Computed values

harmonic transition-state theory on optB88-vdW//rev-vdW-DF2 run on the reaction Mo(CO)6* + O* → Mo(CO)5* + CO2* on Mo(321) precovered with 10.8 O per nm², 1.67 nm² cell (remark: the same calculation in rev-vdW-DF2 missed its lab check on clean surfaces' barriers; an adsorbed state may be short-lived; the barrier may be too high, as the path starts above the reactants' lowest state; may be too fast, as any rise to the separated fragments isn't counted) finished: log10 k_fwd (s⁻¹ per site, unit coverages) at 200 °C = -30.8, log10 k_fwd (s⁻¹ per site, unit coverages) at 300 °C = -23.5, log10 k_fwd (s⁻¹ per site, unit coverages) at 400 °C = -18.3
harmonic transition-state theory on r2SCAN+rVV10//rev-vdW-DF2 run on surface reaction Rh(hfac)(CO)2* -> Rh(CF3C(O)CC(CF3)O)(CO)2* + H* over the (111) facet of Rh precovered with 5.7 NH per nm², 1.57 nm² cell, hfac: hexafluoroacetylacetonate (remark: the same calculation in rev-vdW-DF2 missed its lab check on clean surfaces' barriers; the barrier may be too high, as the path starts above the reactants' lowest state; the slab's lower magnetic state isn't used; may be too fast, as any rise to the separated fragments isn't counted) finished: base-10 logarithm of the forward reaction rate constant in s⁻¹ at 200 °C = -5.3, base-10 logarithm of the forward reaction rate constant in s⁻¹ at 300 °C = -2.2, base-10 logarithm of the forward reaction rate constant in s⁻¹ at 400 °C = 0.0, log10(sr) at 300 °C, with sr the reactive sticking coefficient without blocking by the layer = 0.0
harmonic transition-state theory on rev-vdW-DF2 run on dissociation of adsorbed CH3C(CH)O into adsorbed CH3CCH and O on Ir(100) (remark: this method missed its lab check on barriers) finished: base-10 logarithm of the forward reaction rate constant in s⁻¹ at 200 °C = 3.8, base-10 logarithm of the forward reaction rate constant in s⁻¹ at 300 °C = 5.5, base-10 logarithm of the forward reaction rate constant in s⁻¹ at 400 °C = 6.6, 300 °C reverse rate constant per site at unit coverages, log10(k/s⁻¹) = 1.6
harmonic transition-state theory on RPBE//rev-vdW-DF2 run on dissociation of adsorbed POF3 into adsorbed PF2O and F on Pt(111) (remark: the saddle is mainly another motion than the bond's breaking; the reactant is unbound in this method, so this means little) finished: base-10 logarithm of the forward reaction rate constant in s⁻¹ at 200 °C = -1.0, base-10 logarithm of the forward reaction rate constant in s⁻¹ at 300 °C = 1.0, base-10 logarithm of the forward reaction rate constant in s⁻¹ at 400 °C = 2.5
harmonic transition-state theory on r2SCAN+rVV10//rev-vdW-DF2 run on reaction Ru(dmpd)2* + H* → Ru(dmpd)* + Hdmpd* on Ru(0001) precovered with 5.0 H per nm², 1.59 nm² cell, Hdmpd: 2,4-dimethyl-1,3-pentadiene, dmpd: 2,4-dimethylpentadienyl (remark: the same calculation in rev-vdW-DF2 missed its lab check on clean surfaces' barriers; the search may have missed a lower arrangement of the layer; only an estimate, as no saddle converged; may be too fast, as any rise to the separated fragments isn't counted) finished: log10 k_fwd (s⁻¹ per site, unit coverages) at 400 °C = 7.4
harmonic transition-state theory on rev-vdW-DF2 run on reaction TiCpCl3* → Ti(cyclo[CCHCHCHCH])Cl3* + H* on Si-terminated C54-TiSi2(111) precovered with 5.1 I per nm², 1.36 nm² cell (remark: this method missed its lab check on clean surfaces' barriers; the barrier may be too high, as the path starts above the reactants' lowest state; the surface itself rearranges; the layer rearranges into a higher form than its reference, and a lower one may exist; may be too fast, as any rise to the separated fragments isn't counted) finished: base-10 logarithm of the forward reaction rate constant in s⁻¹ at 200 °C = -3.4, base-10 logarithm of the forward reaction rate constant in s⁻¹ at 300 °C = -0.7, base-10 logarithm of the forward reaction rate constant in s⁻¹ at 400 °C = 1.2, log10(sr) at 300 °C, with sr the reactive sticking coefficient without blocking by the layer = -13.3
harmonic transition-state theory on rev-vdW-DF2 run on the reaction Hacac* → acac* + H* on Al-terminated Ni2Al3(10-11), Hacac: acetylacetone (enol), acac: acetylacetonate (remark: this method missed its lab check on barriers) finished: base-10 logarithm of the forward reaction rate constant in s⁻¹ at 200 °C = 3.1, base-10 logarithm of the forward reaction rate constant in s⁻¹ at 300 °C = 4.9, base-10 logarithm of the forward reaction rate constant in s⁻¹ at 400 °C = 6.2, 300 °C reverse rate constant per site at unit coverages, log10(k/s⁻¹) = -3.5, log10 of the reactive sticking probability at 300 °C = 0.0
harmonic transition-state theory on RPBE//rev-vdW-DF2 run on the reaction WF6* + AlH3* → WF5* + AlH3F* on W(110) (remark: an adsorbed state has a lower form, perhaps behind a barrier; the path may rise further; only an estimate, as no saddle converged) finished: log10 k_fwd (s⁻¹ per site, unit coverages) at 200 °C = 8.8, log10 k_fwd (s⁻¹ per site, unit coverages) at 300 °C = 9.3, log10 k_fwd (s⁻¹ per site, unit coverages) at 400 °C = 9.7
harmonic transition-state theory on optB88-vdW//rev-vdW-DF2 run on CH3C(CH2)NC(CH2)NCH(CH2)CH2* → CH2CH(CH2)NC(CH2)NC(CH2)CH2* + H* on the Ni/Si-terminated NiSi(010) surface (lattice parameters b < a < c) (remark: the same calculation in rev-vdW-DF2 missed its lab check on barriers) finished: base-10 logarithm of the forward reaction rate constant in s⁻¹ at 200 °C = 5.2, base-10 logarithm of the forward reaction rate constant in s⁻¹ at 300 °C = 6.3, base-10 logarithm of the forward reaction rate constant in s⁻¹ at 400 °C = 7.1, 300 °C reverse rate constant per site at unit coverages, log10(k/s⁻¹) = 5.6
harmonic transition-state theory on r2SCAN+rVV10//rev-vdW-DF2 run on AlI3* → AlI2* + I* step on a NiAl(110) slab with Al/Ni termination and 2.4 acac per nm² already adsorbed, 1.64 nm² cell, acac: acetylacetonate (remark: the same calculation in rev-vdW-DF2 missed its lab check on clean surfaces' barriers; it may split as it lands; the saddle has no imaginary mode on a rigid slab; DFT didn't follow the whole path; may be too fast, as any rise to the separated fragments isn't counted) finished: base-10 logarithm of the forward reaction rate constant in s⁻¹ at 200 °C = 12.0, base-10 logarithm of the forward reaction rate constant in s⁻¹ at 300 °C = 12.1, base-10 logarithm of the forward reaction rate constant in s⁻¹ at 400 °C = 12.1
harmonic transition-state theory on r2SCAN+rVV10//rev-vdW-DF2 run on elementary step Al(CH3)3F* + RuF4* → Al(CH3)2F* + Ru(CH3)F4* on Al/Ru-terminated RuAl(110) (remark: the same calculation in rev-vdW-DF2 missed its lab check on barriers; a bond is so stretched that an adsorbate may be little more than its pieces; the energy of spin polarization is rev-vdW-DF2's; the path may not begin at the reactant's pose; the slab's lower magnetic state isn't used; further bonds break past the saddle) finished: log10 k_fwd (s⁻¹ per site, unit coverages) at 200 °C = 3.5, log10 k_fwd (s⁻¹ per site, unit coverages) at 300 °C = 5.2, log10 k_fwd (s⁻¹ per site, unit coverages) at 400 °C = 6.5
harmonic transition-state theory on r2SCAN+rVV10//rev-vdW-DF2 run on PH* → H* + P* on Cu(111) (remark: the same calculation in rev-vdW-DF2 missed its lab check on barriers) finished: base-10 logarithm of the forward reaction rate constant in s⁻¹ at 200 °C = 8.6, base-10 logarithm of the forward reaction rate constant in s⁻¹ at 300 °C = 9.4, base-10 logarithm of the forward reaction rate constant in s⁻¹ at 400 °C = 9.9, 300 °C reverse rate constant per site at unit coverages, log10(k/s⁻¹) = 8.5